ordered Hf0.5Zr0.5O2 (Pc, #7), Ti replacing Hf paired with F replacing O, polar orthorhombic phase, Hf and Zr in alternate (001) planes, charge +1, on the O site with 2 Hf at 2.04 to 2.13 Å and 1 Zr at 2.17 Å, atom: Ti with 6 O at 1.87 to 2.25 Å and 1 F at 2.34 Å, part of the defect / PBEsol ΔSCF on r2SCAN geometries (remark: such values missed their lab check, which had only other elements) / core-level Ti 2p binding-energy shift (relative to Ti on Hf's site at charge 0) 0.17 eV